Formula; Symmetry; Theory; Width of the hyperbolic energy window [eV]; Chroma C*; Lightness index L*; Redness (a*); Yellowness (b*); Lowest plasma energy E_p over electric-field directions [eV]
Pt4BeZn3; P4/mmm; r2SCAN meta-GGA; 0.00; 4; 80.6; 0.00; 4; 6.88